First-principles data

Compound & Space group & Case & Functional & Lowest optical phonon at the zone centre (negative if imaginary) [cm⁻¹] \\
\hline
B2 AuZn & Pm$\bar{3}$m, No. 221 & -0.5% [111] uniaxial strain & MACE-MPA-0 (machine-learned potential) & 123.6 \\
L10 AuCu & P4/mmm & +1.5% biaxial strain in the (001) plane, other dimensions held & GGA-PBEsol & 147.3 \\